| formula | space group | theory | result |
|---|---|---|---|
| LaY<sub>3</sub>In<sub>4</sub> | Pmma, no. 51 | DFT (r2SCAN) | magnetization 0.015 T; P(E<sub>F</sub>) -7 % |
| Zr<sub>6</sub>Co<sub>5</sub>Ni | Immm, no. 71 | DFT (r2SCAN) | magnetization 0.23 T; P(E<sub>F</sub>) 26 % |
| GdLu(PO<sub>4</sub>)<sub>2</sub> | I-4m2, no. 119 | DFT (r2SCAN) | magnetization 0.57 T |
| SrCuRuO5 | C2/c | DFT (r2SCAN) | magnetization 0.12 T; P(E<sub>F</sub>) 99 % |
| RbUCl<sub>4</sub> | C2/c, no. 15 | r2SCAN+U | magnetization 0.18 T |
| Rb3AcPu2S6 | C2/m | r2SCAN+rVV10 | magnetization 0.33 T |
| Ba4Zn3Ge | Pmm2 | DFT (r2SCAN) | magnetization 0.016 T; P(E<sub>F</sub>) 6 % |
| delta-TiH2 | Fm-3m | DFT (r2SCAN) | magnetization 0.12 T; P(E<sub>F</sub>) 11 % |
| ScFe<sub>4</sub>Ga<sub>8</sub> | I4/mmm, no. 139 | DFT (r2SCAN) | magnetization 0.51 T; P(E<sub>F</sub>) -35 % |
| Zr<sub>6</sub>VGa<sub>2</sub> | P-62m, no. 189 | DFT (r2SCAN) | magnetization 0.044 T; P(E<sub>F</sub>) -4 % |
| LiCaPuF<sub>8</sub> | C2, no. 5 | DFT (r2SCAN) | magnetization 0.24 T |
| Li2Mo(PO4)2 | Cc | r2SCAN+U | magnetization 0.14 T |
| Ti<sub>2</sub>Co<sub>5</sub>SiB<sub>2</sub> | P4/mbm, no. 127 | DFT (r2SCAN) | magnetization 0.34 T; P(E<sub>F</sub>) 99 % |
| Sr<sub>6</sub>GaSi<sub>2</sub> | Immm, no. 71 | DFT (r2SCAN) | magnetization 0.058 T; P(E<sub>F</sub>) 59 % |
| La<sub>4</sub>CoAg | C2/c, no. 15 | DFT (r2SCAN) | magnetization 0.045 T; P(E<sub>F</sub>) 1 % |
| Fe3Ni | P4/mmm | DFT (r2SCAN) | magnetization 2.33 T; P(E<sub>F</sub>) -51 % |
| Cs2MnCr3F12 | R-3m | r2SCAN+U | magnetization 0.20 T; P(E<sub>F</sub>) 100 % |
| CaLa<sub>2</sub>NbO<sub>6</sub> | R-3, no. 148 | DFT (r2SCAN) | magnetization 0.082 T |
| NaPaI<sub>4</sub> | C2/m, no. 12 | r2SCAN+rVV10 | magnetization 0.098 T |
| Y<sub>12</sub>Fe<sub>6</sub>Zn | Im-3, no. 204 | DFT (r2SCAN) | magnetization 0.22 T; P(E<sub>F</sub>) -1 % |
| CaFeSi2O6 | P-1 | r2SCAN+U | magnetization 0.39 T |
| CaRhTeO<sub>6</sub> | P312, no. 149 | DFT (r2SCAN) | magnetization 0.10 T |
| Sr6FeTi3O14 | P4mm | r2SCAN+U | magnetization 0.15 T; P(E<sub>F</sub>) 100 % |
| NaLi<sub>2</sub>NpBr<sub>6</sub> | R3, no. 146 | r2SCAN+U | magnetization 0.16 T |
| Sr<sub>2</sub>UTiS<sub>6</sub> | C2/m, no. 12 | DFT (r2SCAN) | magnetization 0.097 T; P(E<sub>F</sub>) 100 % |
| FeNbF6 | P-1 | r2SCAN+U | magnetization 0.31 T |
| La<sub>4</sub>SiSb<sub>2</sub> | I-42d, no. 122 | r2SCAN+rVV10 | magnetization 0.060 T; P(E<sub>F</sub>) 3 % |
| Co<sub>16</sub>Ni<sub>13</sub> | I-43m, no. 217 | DFT (r2SCAN) | magnetization 1.44 T; P(E<sub>F</sub>) -69 % |
| Fe<sub>3</sub>NiRh<sub>12</sub> | P4/mmm, no. 123 | DFT (r2SCAN) | magnetization 0.37 T; P(E<sub>F</sub>) -15 % |
| ScHf<sub>2</sub>P | Cmcm, no. 63 | DFT (r2SCAN) | magnetization 0.12 T; P(E<sub>F</sub>) 9 % |
| SrMnTi(PO<sub>4</sub>)<sub>3</sub> | Cc, no. 9 | r2SCAN+U | magnetization 0.20 T |
| Sc<sub>2</sub>Cr<sub>2</sub>Co<sub>15</sub> | R-3m, no. 166 | DFT (r2SCAN) | magnetization 1.20 T; P(E<sub>F</sub>) -45 % |